amorphous In-Ga-Zn oxide (In:Ga:Zn = 3:1:1), O atom (neighbours In at 2.11 Å (which has 5 O), In at 2.16 Å (5 O), In at 2.26 Å (5 O), In at 2.52 Å (6 O)), defect-free, quenched sample 8, 1 eV broadening, energy scale calibrated to ZnO's measured peak by r2SCAN with half a core hole (remark: such values missed their lab check; a learned potential made the glass) -> leading-edge position of the O K-edge XAS at σ_abs = 0.25 Mb 530.92 eV, E_centroid (O K-edge XAS, 528–548 eV) 538.11 eV, location of the 1st of 3 maxima in the O K-edge absorption cross-section 532.7 eV, photon energy of O K-edge absorption peak 2 of 3 535.6 eV, O K-edge absorption peak energy (3rd of 3 peaks) 538.4 eV
zinc monoxide (ZnO), N dopant on an O site paired with an Ag dopant on a Zn site, charge -1, spin 1/2, about C3v symmetry, nucleus: Ag with 1 N at 2.14 Å and 3 O at 2.25 to 2.26 Å, part of the defect, 2.14 Å from the atom with the most spin by DD-PBE0 on HSE06 geometries (remark: transition-metal guests' couplings missed their lab check; the orbital term is left out, and may be large) -> isotropic hyperfine coupling constant of ¹⁰⁷Ag -25.9 MHz, anisotropic ¹⁰⁷Ag hyperfine constant b (A∥ = a + 2b) -26.1 MHz
gallium mononitride (GaN), O dopant on a N site paired with a Mn dopant on a Ga site, charge +1, spin 2, about Cs symmetry, nucleus: Ga with 4 N at 1.94 to 1.95 Å, 3.11 Å from the atom with the most spin, mean of 2 alike by DFT-HSE06 -> ⁶⁹Ga quadrupolar coupling constant CQ 4.80 MHz, quadrupolar asymmetry parameter ηQ 0.87, local spin population from Voronoi analysis 0.010 electrons, integrated s spin density inside the atomic PAW sphere 0.003 electrons, PAW-sphere p spin population of the atom 0.005 electrons, atomic d spin population ρd (PAW sphere) 0.002 electrons
germanium (Ge), substitutional Au impurity, at the measured lattice, charge -2, spin 1/2, about Cs symmetry, nucleus: Ge with 4 Ge at 2.45 to 2.46 Å, 7.94 Å from the atom with the most spin, mean of 2 alike by DD-PBE0 on HSE06 geometries (remark: sensitive to the k-mesh) -> local spin population from Voronoi analysis 0.023 electrons
monoclinic gallium sesquioxide, Br dopant on an O site, threefold (two octahedral Ga neighbors) O site, charge +1, no free-carrier scattering, 1e20 defects/cm³, 300 K, relaxation-time approximation by PBEsol (partly with r2SCAN force constants) + T-matrix and Boltzmann transport (remark: the same calculation in r2SCAN missed its lab check on dopants that give free carriers; the defect's scattering is probably a little low) -> frequency below which phonons contribute 50% of κL 2.0 THz, phonon MFP at 50% thermal conductivity accumulation 69 nm
bare Cu(110), one impact of a neutral 25 eV Ar atom, incident along the normal, on a line that passes 1.25 Å from Cu at the top and 1.01 Å from Cu 1.1 Å below the top, slab at 0 K by DFT-r2SCAN (remark: not checked against measurements; one trajectory, not a mean) -> net energy change of the relaxed slab plus any departed species at rest, relative to the pristine slab and the free projectile 0.85 eV
F interstitial at the (11-21) twin boundary in WC-type TaN, one solute atom per 0.66 nm² by DFT-PBEsol (remark: not checked against measurements) -> Rice-Wang strengthening energy per solute atom (positive = strengthening, negative = embrittling), solute in its most stable site on either fracture surface -5.16 eV
clean (010) face of orthorhombic NiSi (Pnma, shortest axis b), Si atom (bonded to 2 Cl, and to 2 Si of the surface) of intact adsorbed SiCl2, coverage 0.89 per nm² by r2SCAN+rVV10 (remark: the thin slab distorts; the surface is metastable, as it has a lower form; at best metastable, as a reacted form is lower) -> d_min(Si–Cl) 2.06 angstrom, d_max(Si–Cl) 2.15 angstrom, shortest bond length Si-Si (to the surface) 2.32 Å, longest bond length Si-Si (to the surface) 2.38 Å, vertical position with respect to the top non-H surface atom prior to adsorption 1.7 angstrom
H_i defect in amorphous In-Ga-Zn oxide, cation ratio In:Ga:Zn = 1:4:1, 174-atom sample no. 6 by DFT-HSE06 (remark: a learned potential made the glass; the activation energy is too high, to judge by measurements) -> percolation threshold energy for long-range hopping above the most stable site, charge state +1 1.37 eV
tetragonal dimolybdenum nitride (Mo2N) (space group I4_1/amd), free-standing wire, 0.93 nm across and running along [100],, 24 atoms per repeat, as Mo16N8, 300 K, current along the wire, by projection on atomic spheres by DFT-r2SCAN -> ballistic conductance projected onto the under-coordinated atoms, normalised to the total 36.0 %
amorphous phase of In-Ga-Zn-O with 1:2:1 cation stoichiometry, O atom (bonded to 2 In and 2 Zn; 3.99 Å from the defect) at an O vacancy with one H 2.3 Å away (charge -1; as H on metal; the missing O was bonded to 1 In, 2 Ga and 1 Zn; the metals nearest to the vacant site are Ga at 1.6 Å, In at 1.7 Å, Ga at 2.5 Å, Zn at 2.6 Å and In at 3.7 Å) by LAK on r2SCAN geometries (remark: such values missed their lab check; a learned potential made the glass; metals trap two of the electrons, and in HSE06 such forms are almost never as stable as charge +1) -> ¹⁷O quadrupolar coupling constant C_Q -1.52 MHz
aqueous conversion of [Sb(C6H4O7)(H2O)2]⁻ (roughly square pyramidal, singlet, ligand bound by 1 alcohol O and 2 carboxyl O) to [Sb(C6H5O7)(OH)]⁻ (seesaw, singlet, ligand bound by 1 alcohol O and 2 carboxyl O, protonated at carboxyl O), balanced by liquid water; ligand, in any protonation state: citrate by LC-ωPBE-D3(BJ)/SMD//B3LYP-D4 with no outer waters (remark: not checked against measurements) -> standard Gibbs free energy change at 25 °C -11.2 kJ mol⁻¹
hydroxylated monoclinic HfO2(001) surface (7.6 bridging OH/nm²), surface Hf atom (bonded to 6 O, and to N of the adsorbate; 1.2 Å below the adsorbate-free surface's top heavy atom) beside intact adsorbed NF3, coverage 0.95 per nm² by PBEsol ΔSCF on r2SCAN+rVV10 geometries (remark: its lab check passed, but had no case like this; at best metastable, as a reacted form is lower; less sure for a transition metal in a compound) -> Hf 4f7/2 binding energy shift relative to the substrate peak 0.04 eV
amorphous phase of In-Ga-Zn-O with 3:1:2 cation stoichiometry, Zn atom (bonded to 6 O; to 5 O without the defect; 3.75 Å from the defect) at interstitial H (charge -1; as a hydroxyl; nearest metals Ga at 2.3 Å, In at 2.6 Å, In at 2.8 Å, In at 2.8 Å and Ga at 3.0 Å) by LAK on r2SCAN geometries (remark: such values missed their lab check; a learned potential made the glass; it may ionize in a larger cell; metals trap two of the electrons, and in HSE06 such forms are almost never as stable as charge +1) -> nuclear quadrupole coupling constant C_Q of ⁶⁷Zn -25.3 MHz
an extra Zr atom in amorphous Ni55W45, relaxed from the largest voids, mean over sites by DFT-r2SCAN (remark: a learned potential made the glass) -> Bader partial charge of zirconium at the transition state of the lowest-activation-energy hop 1.47 e, Zr Bader volume in the transition state for the lowest-barrier migration hop 12.7 Å3, magnetic moment of Zr at the saddle point of the lowest-barrier hop 0 μB, NN distance of Zr (saddle point, lowest-barrier hop) 2.45 angstrom
monoclinic indium gallium zinc oxide (InGaZnO4) (space group P2/m), W dopant on a Ga site, Ga and Zn ordered in rows, charge +1, spin 1, about Cs symmetry, nucleus: Ga with 5 O at 1.86 to 2.17 Å, 3.36 Å from the atom with the most spin, mean of 2 alike by PBEsol on HSE06 geometries -> local spin population from Voronoi analysis 0.007 electrons
dissociation of adsorbed SiH2Cl2 into adsorbed SiH2Cl and Cl on the Br-covered, Si-terminated NbSi2(10-12) surface (6.5 Br nm⁻²), 1.53 nm² cell by r2SCAN+rVV10//rev-vdW-DF2 (remark: the same calculation in rev-vdW-DF2 missed its lab check on clean surfaces' barriers; the surface itself rearranges; the layer rearranges into a higher form than its reference, and a lower one may exist; only an estimate, as no saddle converged) -> transition-state energy relative to the separately adsorbed products 0.83 eV, transition-state energy relative to the gas-phase reactant 1.02 eV
dissociation of adsorbed Si3H8 into adsorbed SiH3SiHSiH3 and H on the Cl-covered, Si-terminated NiSi2(111) surface (8.7 Cl nm⁻²), 1.15 nm² cell by optB88-vdW//rev-vdW-DF2 (remark: not checked against measurements; the surface itself rearranges) -> energy change of the surface reaction, each species adsorbed on its own 0.84 eV
oxalic acid cleavage of the Al-N bond in Al(OH)2(H2O)-NHAl(OH)2(H2O), a cluster model of AlN, in aqueous solution, 3 further explicit waters, etchant at 1 mol/L, a path on which the metal first binds the new group by PBE0-D3(BJ)/SMD//B3LYP-D4 (remark: this method missed its lab check; no saddle was found, so a constrained structure stands in for it; includes the metal's uptake of water; the metal may hold too few waters; forms with a further bridge, which can be much lower, were left out) -> G(TS2) − ΣG(isolated reactants) for the Al–O bond-forming step at 25 °C -27.2 kJ mol⁻¹
interstitial Ga near the a-SiO2/a-InGaZnO4 interface (model 2), 2.3 Å into the amorphous SiO2 from interface 2, bonded to 4 O at charge +3, bonded to 1 O at charge +1 by DFT-HSE06 (remark: one site in one model) -> net spin magnetic moment in charge state +1 0.00 μB, Ga–O bond length, the shortest bond of the Ga atom, in charge state +1 2.049 angstrom, intrinsic atomic orbital (IAO) partial charge of Ga in charge state +1 0.52 e
interstitial H in amorphous In-Ga-Zn oxide (In:Ga:Zn = 2:3:1), 174-atom sample no. 8 by HISS + transition-state theory with r2SCAN prefactors (remark: a learned potential made the glass; the activation energy is too high, to judge by measurements) -> log₁₀(D₀ / cm² s⁻¹) for charge state +1, 100–400 °C -1.0
initially clean Mo(211) after adsorption of 6.2 S atoms per nm², reaction S(g) → S(surface), 0.97 nm² cell by RPBE//r2SCAN+rVV10 (remark: r2SCAN+rVV10 missed its lab check; r2SCAN+rVV10's magnetism here may be an artefact) -> integral reaction energy at this coverage, averaged from zero coverage -5.31 eV
amorphous InZnO_x (In/Zn = 1/3), O atom (bonded to 1 In and 3 Zn at 1.97 to 2.17 Å), defect-free, quenched sample 7 by HSE06 on r2SCAN geometries (remark: such values missed their lab check; a learned potential made the glass) -> ¹⁷O quadrupolar coupling constant C_Q -3.99 MHz
a Si dangling bond (backed by three C) near the interface of SiO2 on the polar faces of 4H-SiC, 0.8 Å into the 4H-SiC from interface 1, the Si face, (0001), of 4H-SiC against SiO2, total charge 0, reaction: among the atoms of Si-H + H2S, a step that breaks Si-H and S-H and forms Si-H, Si-S and O-H by r2SCAN+rVV10 (remark: one path at one site in one model; not checked against measurements) -> total-energy change from initial to final state 0.96 eV
cubic platinum (Pt) (space group Fm-3m), Fe solute atom at the (111) surface, unreconstructed, with the B step (close-packed, with a triangular microfacet), on the vicinal (332) surface with terraces 12.8 Å wide, one Fe per 8.3 Å of step, with Fe in place of a top-layer Pt atom at the step's foot by DFT-PBEsol -> Δz above the unrelaxed step-edge atoms -2.18 angstrom, Δx from the unrelaxed step edge (+x towards the lower terrace) 0.91 angstrom, closest Fe-Pt contact 2.68 angstrom
monoclinic yttrium aluminum nitride (YAl3N4) (space group Cm), B interstitial, an ordered alloy by DFT-HSE06 (remark: a lower state may be missing; the guest may have taken a host atom's site; a charge may not be stable; this method missed its lab check on levels) -> free-to-bound emission linewidth at 300 K (hole capture in charge state +2) 0.57 eV
hexagonal titanium (Ti) (space group P6_3/mmc), free-standing wire, 0.87 nm across and running along [2-1-10],, 10 atoms per repeat by RPBE on rescaled r2SCAN geometries (remark: not checked against measurements) -> per-atom excess energy E_exc vs. bulk (0 K) 0.935 eV per atom, surface excess energy based on nominal area at 0 K 1.84 J/m²
sinoite (disilicon dinitride oxide), Cr dopant on a Si site, net spin 3 μB at charge -1 and 4 μB at charge -2 by DD-r2SCAN (remark: such values missed their lab check) -> E_rel (q = -1, from the q = -2 geometry) 1.07 eV, Huang–Rhys factor S for relaxation in charge state -1 from the geometry of charge state -2 18, 1D effective phonon energy ħΩ, charge -1, -1/-2 CCD 53 meV, E_rel (q = -2, from the q = -1 geometry) 1.02 eV, Huang–Rhys factor S for relaxation in charge state -2 from the geometry of charge state -1 18, 1D effective phonon energy ħΩ, charge -2, -1/-2 CCD 47 meV
interstitial oxygen close to the interface between Al2O3 and GaN(0001), 5.1 Å into the amorphous Al2O3 from interface 2, the N face, (000-1), of GaN against Al2O3, bonded to 2 Al + 1 O at charge 0, bonded to 3 Al at charge -2 by HISS (remark: one site in one model; the same calculation in HSE06 missed its lab check) -> thermodynamic charge-state transition energy (0/-2) from the valence band top of GaN 1.58 eV
a Ge dangling bond (backed by two O and one Ge) near the interface of GeO2 on Ge(001) (model 2), 1.1 Å into the amorphous GeO2 from interface 1, total charge 0, reaction: Ge-H + HF → Ge-F + H2 by r2SCAN+rVV10 (remark: one path at one site in one model; not checked against measurements) -> energy of the initial state with respect to a lone neutral passivated site and a free HF molecule -0.46 eV, transition-state energy ETS referenced to the isolated neutral passivated dangling bond and HF(g) 1.10 eV, energy of the reaction end point, taking the isolated charge-neutral passivated site plus HF(g) as zero -0.14 eV, total-energy change from separated reactants to separated products -0.61 eV
HCl* dissociation to Cl* + H* on Si-terminated CoSi2(111) at a preadsorbed N density of 5.4 nm⁻², 1.12 nm² cell by r2SCAN+rVV10//rev-vdW-DF2 (remark: the same calculation in rev-vdW-DF2 missed its lab check on clean surfaces' barriers; the surface itself rearranges; counts from the reactant's rearranged layer; may include a further rebuilding of the surface; the layer is metastable) -> transition-state energy relative to the gas-phase reactant -0.06 eV, change in apparent activation energy relative to the clean surface, both measured from the gas phase -0.06 eV
the first intermediate in the aqueous cleavage of the Si-N bond of Si(NH2)F2-N(SiH3)2 (a cluster model of silicon nitride) by water (helped by NH3), 3 further explicit waters, etchant at 1 mol/L, associative path; at this point: adduct by ωB97M-V/SMD//B3LYP-D4 -> Wiberg bond order between the central Si and the leaving N 0.72, IAO atomic charge at the Si centre 1.87 e, net atomic charge of the leaving N from IAO population analysis -1.33 e, WBI of the newly formed Si–O bond 0.40